Calculated properties

[mTASK] Sr₂SnO₂Se₂ (space group C2/m): m_e* = 1.84 m_0
[r2SCAN+D3(BJ)] MoW₂N₆ (space group C222), at 1.5 GPa: lowest zone-center optical phonon frequency (negative if imaginary) = -58.51 cm⁻¹
[LDA] W₃Co (space group Pm-3n), same cell size and shape as V₃Co: net magnetization = 0.00 Bohr magnetons per atom
[PBEsol] ZnCdSn₂P₃As (space group P1), (001) biaxial strain, ε = -1%: lowest zone-center optical phonon frequency (negative if imaginary) = 59.77 cm⁻¹
[r2SCAN] Sn₅S₂Te₃ (space group C2/m), same cell size and shape as Ge₅S₂Te₃: lowest zone-center optical phonon frequency (negative if imaginary) = -25.02 cm⁻¹
[SevenNet-0 (machine-learned potential)] Sr2BiBr2 (space group I4/mmm): volume = 36.7 Å³ per atom
[PBEsol] VPdNi₂Ge₂ (space group P4mm), at 5 GPa: electronic density of states near the Fermi level (within about 0.2 eV) = 0.905 states/eV per atom
[HSE06] Ga₅PAsSb₃ (space group R3m): volume = 26.0 Å³ per atom